Computed values

amorphous In-Zn mixed oxide with a molar In-to-Zn ratio of 1:5, O atom (of a hydroxyl; neighbours Zn at 1.91 Å (which has 4 O), Zn at 1.94 Å (4 O), Zn at 2.13 Å (5 O); H at 0.994 Å; 0.99 Å from the defect) at interstitial H (charge -1; as a hydroxyl; nearest metals Zn at 2.0 Å, Zn at 2.3 Å, Zn at 2.5 Å, Zn at 2.5 Å and Zn at 2.8 Å) by LAK on r2SCAN geometries (remark: such values missed their lab check; a learned potential made the glass; it may ionize in a larger cell; metals trap two of the electrons, and in HSE06 such forms are almost never as stable as charge +1; the sign means little, as η is near 1) → nuclear quadrupole coupling constant C_Q of ¹⁷O -4.79 MHz, EFG asymmetry parameter η 0.80
amorphous In-Ga mixed oxide with a molar In-to-Ga ratio of 1:1, In atom (bonded to 6 O; 2.36 Å from the defect) at an O vacancy (charge +2; the missing O was bonded to 3 In and 1 Ga; nearest metals In at 2.4 Å, In at 2.4 Å, Ga at 2.5 Å, In at 2.6 Å and Ga at 3.1 Å) by r2SCAN (remark: not checked against measurements; a learned potential made the glass; includes a lasting rearrangement of the glass; without the cell's charged background, about 0.2 eV higher per unit of positive charge; with the core hole its sign may differ) → In 1s XPS binding energy shift (initial-state approximation) referenced to the mean of all In sites in the defect-free film 0.41 eV, In 1s binding energy shift in the initial-state approximation, relative to the same atom without the defect 0.20 eV
clean W(100), one impact of a neutral 8 eV He atom, incident along the normal, on a line that passes 1.29 Å from W at the top and 1.64 Å from W at the top, slab at 0 K, depths below the host's highest atom, negative above it by r2SCAN molecular dynamics (remark: one trajectory, not a mean) → E_kin of the projectile at 26.4 fs 3.65 eV, E_kin of the projectile at 31 fs 4.60 eV, E_kin of the projectile at 35.5 fs 3.60 eV, E_kin of the projectile at 39.9 fs 6.25 eV, E_kin of the projectile at 43.6 fs 7.01 eV, E_kin of the projectile at 50.6 fs 7.24 eV
Al3Ti in No. 139, He_i migration, at the highest saddle for diffusion in three dimensions, He next to 2 Ti and 4 Al by r2SCAN (remark: rough, from a coarse k-mesh) → relaxation volume ΔV_rel 7.2 Å3
HfO4Si in No. 141, N-B pair (N_O–B_Si), in its lowest form at each charge by DD-r2SCAN (remark: the pair may not be bound; not checked against measurements) → transition level ε(-/2-) measured from the VBM 4.47 eV, linear pressure coefficient of ε(-1/-2) − E_VBM 12 meV/GPa, pressure coefficient of E_C − ε(-1/-2) 12 meV/GPa
amorphous In-Zn mixed oxide with a molar In-to-Zn ratio of 2:1, Zn atom (bonded to 4 O; 2.39 Å from the defect) at interstitial H (charge -1; as a hydroxyl; nearest metals Zn at 2.4 Å, In at 2.8 Å, In at 2.9 Å, In at 3.0 Å and In at 3.1 Å) by HSE06 on r2SCAN geometries (remark: such values missed their lab check; a learned potential made the glass; metals trap two of the electrons, and in HSE06 such forms are almost never as stable as charge +1) → ⁶⁷Zn NMR quadrupolar coupling parameter C_Q -27.7 MHz
distorted cubic TaN(100) without adsorbates, N atom (bonded to 2 C and Si, and to Ta of the surface; one of 2 alike) of intact adsorbed SiH2(NEt2)2, coverage 0.65 per nm² by PBEsol ΔSCF on r2SCAN+rVV10 geometries (remark: its lab check passed, but had no case like this; the thin slab distorts; the surface is metastable, as it has a lower form; the slab is probably too thin, so it may be 0.4 eV off; the hole is probably overscreened in this small cell) → N 1s core-level binding energy relative to E_F (calibrated against one experimental peak) 399.93 eV, N 1s core-level shift with respect to the substrate line 1.29 eV
adsorbate-free α-quartz SiO2(0001) closed by ≡Si-O-Si≡ bridges, band of the antisymmetric C-H stretch of CH3 bonded to Si (6 modes per cell) at the reacting site after the step SiMe3(NMe2) → SiMe3* + NMe2*, 1.4 nm² cell by r2SCAN+rVV10 (remark: not checked against measurements; the product may have lower forms) → IR band intensity per simulation cell (electric field along the surface normal) 19 km/mol
diamond (C), N-Al pair (N_C–Al_C), charge -1, spin 1/2, about Cs symmetry, nucleus: C with 4 C at 1.53 to 1.54 Å, 3.73 Å from the atom with the most spin, mean of 2 alike by HSE06 → isotropic HFCC for ¹³C 13.9 MHz, ¹³C anisotropic hyperfine parameter b (A∥ = a + 2b) 1.14 MHz, local spin population from Voronoi analysis 0.010 electrons, s-orbital spin population in the atom's PAW sphere 0.002 electrons, PAW-sphere p spin population of the atom 0.005 electrons
uncovered rutile TiO2(110), reaction NH3 → NH2* + H* (dissociative adsorption), 1.15 nm² cell by ωB97M-V//r2SCAN+rVV10 (remark: r2SCAN+rVV10 missed its lab check on barriers; sensitive to the slab's thickness) → surface reaction barrier from the adsorbed reactant, E_act 0.83 eV, energy of the transition state above the separated reactants -0.59 eV, barrier for the reverse reaction 0.16 eV
surface-hydroxylated m-HfO2(-111) (2.3 OH_t and 2.3 OH_br per nm²), N atom (bonded to 2 C and Al, and to Hf of the surface; one of 2 alike) of intact adsorbed Al(NMe2)3, coverage 0.76 per nm² by r2SCAN ΔSCF on r2SCAN+rVV10 geometries (remark: its lab check passed, but had no case like this) → BE(N 1s) relative to E_vac of the surface prior to adsorption (single-line experimental calibration) 402.95 eV
amorphous 3:1:2 indium-gallium-zinc oxide, O atom (neighbours Ga at 1.89 Å (which has 4 O), Zn at 1.95 Å (4 O), Ga at 1.95 Å (5 O); 2.87 Å from the defect) at an O vacancy (charge +2; the missing O was bonded to 1 In, 1 Ga and 2 Zn; nearest metals Zn at 2.6 Å, Zn at 2.9 Å, Ga at 3.1 Å, In at 3.1 Å and In at 3.4 Å), 1 eV broadening, energy scale calibrated to ZnO's measured peak by r2SCAN with a full core hole (remark: such values missed their lab check; a learned potential made the glass; includes a lasting rearrangement of the glass) → oxygen K-edge XAS onset (0.25 Mb cross-section threshold) 532.31 eV, O K-edge XAS intensity-weighted average energy (IWAE, 528–548 eV) 538.52 eV, O K-edge NEXAFS peak position (1st of 3) 534.7 eV, energy of the 2nd of 3 maxima in the oxygen K-edge X-ray absorption spectrum 537.8 eV, O K-edge XAS peak energy E_peak (3rd of 3) 541.0 eV
gaseous MnC8H28N2Si4 in the saturated vapor over solid Mn2(C4H14NSi2)4 (C4H14NSi2 has SMILES C[SiH](C)[N-][SiH](C)C), molecular crystal, space group P-1, 1 formula unit per primitive cell by r2SCAN+rVV10//rev-vdW-DF2 (remark: the same calculation in rev-vdW-DF2 missed its lab check on differences between like compounds; melting and decomposition are ignored; the crystal's bond lengths may be wrong, to judge by measurements; a very soft mode may overstate the entropy and pressure) → mole fraction in the saturated vapor at a total pressure of 1 Torr 0.12
lone Ni ad-atom on Pt(111) by r2SCAN+rVV10 (remark: this method missed its lab check on metal adatoms; the program warned about an electronic state) → adsorption energy relative to the free atom (negative = bound) -4.183 eV
a-HfO2 on a-In2O3, In atom (bonded to 5 O at 2.03 to 2.50 Å; 2.4 Å from the defect's centre; 3.1 Å into the amorphous In2O3 from the interface) at an O vacancy (charge 0; 1.3 Å into the amorphous In2O3 from the interface) in a stack by PBEsol ΔSCF on HSE06 geometries (remark: atoms' shifts narrowly missed their lab check; one small model of the interface) → In 3d CLS vs. mean BE inside defect-free a-In2O3 -0.02 eV, In 3d core-level shift in the initial-state approximation, relative to the average for atoms inside the amorphous In2O3 in the absence of the defect 0.33 eV, ΔBE(In 3d), final-state component, w.r.t. avg. BE inside defect-free a-In2O3 -0.35 eV
I-covered Rh(100) at a coverage of 7.0 I atoms/nm², starting from the clean surface, reaction I(g) → I(surface), 1.15 nm² cell by r2SCAN+rVV10 (remark: this method missed its lab check; its electronic state is in doubt; r2SCAN+rVV10's magnetism here may be an artefact) → cumulative average reaction energy up to this coverage, starting from zero -3.44 eV